When an O atom (bonded to C and Ti; one of 3 alike) of intact adsorbed Ti(OMe)4 on amorphous SiO2 with 4.1 OH per nm² (coverage 0.69 per nm²) is calculated with HSE06 ΔSCF on r2SCAN+rVV10 geometries (remark: its lab check passed, but had no case like this; one small patch, and a learned potential made the glass; the surface is metastable, as it has a lower form), the core-level O 1s binding energy (from the vacuum level of the adsorbate-free surface, calibrated to one measured line) is 537.17 eV and the core-level O 1s binding-energy shift (relative to the substrate's own line) is -1.00 eV.